{"compound": "Cs3TlV2Br9", "space_group": "C2/m", "method": "r2SCAN+U+rVV10", "valence-band separation E_v1 − E_v2 within the VBM spin channel [eV]": 0.45}
{"compound": "H2SeO4", "space_group": "No. 19", "method": "r2SCAN+rVV10", "hole effective mass along [001] [m₀]": 3.7, "m_h* (∥ a) [m₀]": 8.9, "hole effective mass along [010] [m₀]": 30}
{"compound": "PrPdSn", "space_group": "No. 62", "method": "r2SCAN", "formation enthalpy [eV per atom]": -0.95}
{"compound": "WTe4Cl", "space_group": "No. 2", "method": "r2SCAN+rVV10", "distance between nearest tellurium atoms [Å]": 2.68, "d_NN(W–Te) [Å]": 2.73, "d_NN(Te–Cl) [Å]": 2.77}
{"compound": "Li4Sr3Ge2N6", "space_group": "No. 12", "method": "HSE06", "computed energy band gap [eV]": 3.40}
{"compound": "C20H13Cl2N3", "space_group": "P-1", "method": "r2SCAN+rVV10 shifted to the HSE06 gap", "absorption threshold for vertical transitions at α = 1 μm⁻¹ [eV]": 4.02, "computed energy difference ΔE (absorption onset minus band gap) [eV]": 0.09, "absorption threshold for vertical transitions at α = 10 μm⁻¹ [eV]": 4.06, "optical absorption coefficient for vertical transitions at a wavelength of 589 nm [per μm]": 0.00, "photovoltaic efficiency limit of a 0.5 μm film from direct optical transitions [%]": 0.0}
{"compound": "CsPb(BF4)Cl2", "space_group": "P-4m2", "method": "r2SCAN shifted to the HSE06 gap", "ordinary refractive index at 589 nm": 1.79, "refractive index at 589 nm for light polarized along c": 1.62}
{"compound": "AgTi4S8", "space_group": "No. 166", "method": "r2SCAN", "formation enthalpy [eV per atom]": -1.36}